Calculated properties

Compound & Symmetry & Case & Functional & Result & expt. \\
\hline
NaAu(IO3)4 & P1 & 197Au Mössbauer spectrum & DFT (r2SCAN) & Au Mössbauer ΔEQ 1.52 mm/s; electric field gradient Vzz at Au 14.1 ×10²¹ V/m²; EFG asymmetry (Au) 0.29 & - \\
C6H6AgBF4N4 & Pc & electrons & r²SCAN + SOC & maximum power factor per unit relaxation time (PF/τ) at 600 K 19 ×10¹⁰ W/(m K² s) & - \\
Sr2LaIr & Amm2 & 193Ir Mössbauer spectrum & r²SCAN+rVV10 & Ir Mössbauer ΔEQ -2.03 mm/s; electric field gradient Vzz at Ir -12.9 ×10²¹ V/m²; EFG asymmetry (Ir) 0.33 & - \\
CaFeSnP3O12 & R3c & calculated at 300 K & r²SCAN+U & lattice thermal conductivity κL of an individual 100 nm crystallite along the a axis 2.0 W/m-K; b-axis lattice thermal conductivity of a single 100 nm grain 2.0 W/m-K; c-axis κph within one 100 nm crystallite 1.6 W/m-K & - \\
Sn4Pt4Ca3 & I-43m & - & DFT (r2SCAN) & electric field gradient Vzz at Pt 2.50 ×10²¹ V/m²; EFG asymmetry (Pt) 0.00 & - \\
franklinite (zinc ferrite) & - & - & r²SCANh & spin magnetic moment of Fe 4.01 μ_B; spin magnetic moment of O 0.30 μ_B & ordered moment = 4 μB (spinel, for Fe, extrapolated to 0 K) \\
KCuVCl6 & C2 & - & r²SCAN + SOC & magnetocrystalline anisotropy constant 0.016 MJ/m³; magnetocrystalline anisotropy energy 0.012 meV per magnetic atom & - \\
Sn2IrNi & Pnnm & 193Ir Mössbauer effect & DFT (r2SCAN) & Ir Mössbauer ΔEQ -3.81 mm/s; electric field gradient Vzz at Ir -23.2 ×10²¹ V/m²; EFG asymmetry (Ir) 0.62 & - \\